optPBE-vdW gives BaSr3Cd4Bi4S2 [Amm2, orthorhombic] (under 1.5 GPa pressure) (remark: doubtful) a density of states within about 0.4 eV of the Fermi energy of 0.374 states/eV per atom.
BEEF-vdW gives Ru2Ag2Co [R3m, rhombohedral] (parallel (FM) spin order) a density of states within about 0.4 eV of the Fermi energy of 1.005 states/eV per atom, a near-E_F spin polarization of -21.77 % and a largest atomic spin magnetic moment of 1.681 Bohr magnetons.
PBEsol gives FeIr3 [Pm-3m] (+2.25% biaxial strain in the (111) plane, other dimensions held) a density of states within about 0.4 eV of the Fermi energy of 1.138 states/eV per atom, a largest atomic spin magnetic moment of 2.540 Bohr magnetons, an E_strain of 30.11 meV/atom and an average in-plane stress (tensile positive) of 15.16 GPa.
PBEsol predicts that C14 TaCo2 (+1.2% biaxial strain parallel to (10-10)) has a density of states within about 0.4 eV of the Fermi energy of 1.449 states/eV per atom, an E_strain of 5.085 meV/atom and an average in-plane stress (tensile positive) of 5.657 GPa.
r²SCAN gives BaGd2Se3 [C2/m] (-0.8% biaxial strain in the (100) plane) a density of states within about 0.4 eV of the Fermi energy of 0.534 states/eV per atom, a largest atomic spin magnetic moment of 7.126 Bohr magnetons, an E_strain of 1.103 meV/atom and an average in-plane stress (tensile positive) of -0.803 GPa.
HSE06 gives ordered Ni3Te0.5Se3.5 [Cm, monoclinic] a density of states within about 0.4 eV of the Fermi energy of 0.322 states/eV per atom.
HSE06+D3(BJ) gives NbPt3S8 [P-3m1, trigonal] a density of states within about 0.4 eV of the Fermi energy of 0.131 states/eV per atom.
PBEsol gives V9O17 [P-1] (+1.5% biaxial strain in the (001) plane, other dimensions held) a density of states within about 0.4 eV of the Fermi energy of 0.545 states/eV per atom, a near-E_F spin polarization of 76.77 % and a largest atomic spin magnetic moment of 1.095 Bohr magnetons.
GAM gives 1T-TiSe2 (pressure: 4 GPa, input structure: P-3c1) (remark: doubtful) a density of states within about 0.4 eV of the Fermi energy of 0.343 states/eV per atom.
r²SCAN predicts that FeNi9Pd2 [P4/mmm, tetragonal] has a density of states within about 0.4 eV of the Fermi energy of 0.937 states/eV per atom, a near-E_F spin polarization of -70.00 % and a largest atomic spin magnetic moment of 3.133 Bohr magnetons.
HSE06 gives Ba7In3O2 [Cmmm, orthorhombic] a density of states within about 0.4 eV of the Fermi energy of 0.525 states/eV per atom.
rSCAN predicts that Ta3NbMo2 [I4/mmm] (I4/mmm order with 56% unlike pairs) has a density of states within about 0.4 eV of the Fermi energy of 0.972 states/eV per atom.